Calculated properties

[DFT-r2SCAN] h-BN in P63/mmc, Al on B's site next to O on N's site, at the measured lattice, charge +1: q_Bader(B) averaged over 4 atoms 3.3 Å from the defect center = 2.21 e
[r2SCAN on r2SCAN+rVV10 geometries] bare β-Si3N4(0001), B atom (in BF2; bonded to 2 F, and to N of the surface) of reacted BF3 (split into BF2 (on N and Si) and F (on Si)), coverage 0.67 per nm² (remark: the surface is metastable, as it has a lower form; other products may be lower): ground-state partial charge on B from Bader analysis = 2.36 e
[DFT-r2SCAN] cobalt monosilicide in No. 198, B trapped at a vacancy of Co, B next to 3 Co and 4 Si: q_Bader(B) = -0.77 e, volume of the B atom's Bader basin = 9.7 Å³
[DFT-r2SCAN] an extra B atom in amorphous WSi2, in one cell, at the most stable site, with nearby atoms Si 2.20, W 2.23, Si 2.37, Si 2.37, W 2.39, W 2.41, W 2.45 Å away (remark: a most stable site has a host atom moved to another place, and a lower one may have been missed; a learned potential made the glass): partial charge on boron from Bader analysis = -0.79 e, approx. partial volume V_B = 6.3 Å³, largest displacement magnitude among host atoms (on W) = 2.23 Å
[DFT-r2SCAN] 4H-carborundum, B-for-C substitution complexed with interstitial F (B_C–F_i), 4H polytype, charge +2, on the C site with 4 Si at 1.89 Å, atom: B with 1 F at 1.41 Å and 2 Si at 1.90 Å, part of the defect: ground-state q_Bader(B) = -0.58 e
[r2SCAN on r2SCAN+rVV10 geometries] MgO(111) (hydroxylated, bridging OH: 13.1 nm⁻²), B atom (bonded to 3 Cl, and to O of the surface) of intact adsorbed BCl3, coverage 1.09 per nm² (remark: a bond of the surface opens): ground-state partial charge on B from Bader analysis = 2.11 e, Bader charge of B with the core hole (hole charge included) = 1.11 e, screening electrons gained by the adsorbate with the core hole (Bader count, which overstates charge transfer) = 0.50